Computed values

When a tin–lanthanum defect pair (SnHf–LaHf) in monoclinic HfO2 (charge 0, spin 1/2, about C1 symmetry, nucleus: Hf with 7 O at 2.02 to 2.30 Å, 2.16 Å from the atom with the most spin) is calculated with HSE06 (remark: the isotropic part lacks core polarization), the isotropic hyperfine coupling constant of ¹⁷⁷Hf is -8.96 MHz and the ¹⁷⁷Hf anisotropic hyperfine parameter b (A∥ = a + 2b) is 1.12 MHz.